bare Ir(111), C atom (in C8H13Pt; bonded to H, 2 C and Pt; one of 2 alike) of the adsorbed product of the step Pt(MeCp)Me3 → Pt(MeCp)Me2* + Me*, coverage 0.98 per nm² by r²SCAN ΔSCF on r²SCAN+rVV10 geometries (remark: its lab check passed, but had no case like this; the product may have lower forms) → binding energy E_b of the carbon 1s level with respect to the Fermi energy after calibration to one experimental line 284.08 eV
bare Ru(0001) slab, C atom (in C9H15Pt; bonded to 3 H and Pt; one of 3 alike) of the adsorbed product of the step Pt(MeCp)Me3 → C9H15Pt* + H* (Pt(MeCp)Me3 dissociates at a C-H bond of the ring's methyl), surface coverage 0.99 nm⁻² by RPBE ΔSCF on r²SCAN+rVV10 geometries (remark: its lab check passed, but had no case like this; the product may have lower forms; a charge-transfer final state, so the main line may lie higher) → binding energy E_b of the carbon 1s level with respect to the Fermi energy after calibration to one experimental line 284.45 eV
Si(100)-(2×1), with one Cl on each dimer atom, C atom (in C2H6Ga; bonded to 3 H and Ga; one of 2 alike) of reacted GaMe3 (split into C2H6ClGa (with Cl from the slab, with no bond to the surface) and CH3 (on Si)), coverage 0.85 per nm² by r²SCAN ΔSCF on r²SCAN+rVV10 geometries (remark: its lab check passed, but had no case like this; other products may be lower) → carbon 1s ionisation energy referred to the adsorbate-free surface's vacuum level after calibration against a single measured line 289.20 eV
bare GaN(10-10), C atom (in C2H3O2; bonded to 3 H and C) of reacted acetic acid (split into C2H3O2 (on Ga) and H (on N)), coverage 1.01 per nm² by HSE06 ΔSCF on r²SCAN+rVV10 geometries (remark: its lab check passed, but had no case like this; other products may be lower) → carbon 1s ionisation energy referred to the adsorbate-free surface's vacuum level after calibration against a single measured line 290.69 eV
(0001) face of beta-Si3N4 bearing 6.0 NH2 and 6.0 NH species per square nanometre, C atom (bonded to O and 2 C, and to N of the surface) of intact adsorbed hexafluoroacetylacetone (enol), surface coverage 0.67 nm⁻² by HSE06 ΔSCF on r²SCAN+rVV10 geometries (remark: its lab check passed, but had no case like this; at best metastable, as a reacted form is lower) → carbon 1s ionisation energy referred to the adsorbate-free surface's vacuum level after calibration against a single measured line 292.19 eV
bare Co(0001) slab, C atom (in CO; bonded to O, and to Co of the surface) of reacted W(CO)6 (split into C5O5W (on Co) and CO (on Co)), surface coverage 1.19 nm⁻² by RPBE ΔSCF on r²SCAN+rVV10 geometries (remark: its lab check passed, but had no case like this; other products may be lower) → binding energy E_b of the carbon 1s level with respect to the Fermi energy after calibration to one experimental line 285.58 eV
amorphous HfO2 surface with OH at an areal density of 6.7 nm⁻², C atom (in CH3; bonded to 3 H, and to O of the surface) of reacted CH2 (turned into CH3 (with H from the slab, on O)), surface coverage 0.84 nm⁻² by r²SCAN ΔSCF on r²SCAN+rVV10 geometries (remark: its lab check passed, but had no case like this; one small patch, and a learned potential made the glass; other products may be lower) → carbon 1s ionisation energy referred to the adsorbate-free surface's vacuum level after calibration against a single measured line 290.54 eV
CH3-terminated amorphous SiO2 (4.1 Si-CH3 nm⁻²), surface C atom (bonded to 3 H and Si; 0.7 Å below the surface's top heavy atom; one of 6 alike) by HSE06 ΔSCF on r²SCAN+rVV10 geometries (remark: its lab check passed, but had no case like this; one small patch, and a learned potential made the glass) → binding energy E_b of the carbon 1s level with respect to the vacuum level on a scale anchored to one measured peak 289.33 eV